Task: estimate the r²SCAN+rVV10 result for the etch step (*Si)2(*SiH)CH + HCl(g) → (*Si)(*SiH)CH2 + *SiCl (HCl breaking the C-Si back bond; C in place of the reacting Si atom) on Si(100)-(2×1), with one H on each dimer atom (1.18 nm² cell).
Answer: length of the newly formed C–H bond in the product 1.09 Å and length of the newly formed Si–Cl bond in the product 2.16 Å